First-principles data

When Ni(dmap)2 adsorbed on Ni-terminated δ-Ni2Si(100) (axes b < a < c) precovered with 5.1 I per nm² (1.57 nm² cell, dmap: 1-dimethylamino-2-propoxide) is calculated with rev-vdW-DF2 (remark: a rough estimate, and no saddle), the energy barrier for the molecule to penetrate the adlayer, relative to the gas phase is 0.82 eV.